HSE06+D3(BJ) run on potassium bismuthide (Fm-3m), at 2 GPa finished: theoretical smallest direct gap = 1.233 eV